Calculated properties

DFT-LDA gives alpha-SnCN2H5I3 in Amm2 (-1.5% uniaxial strain along [010]) an energy relative to the unstrained cell of 0.235 meV/atom and a uniaxial stress, positive in tension of -0.201 GPa.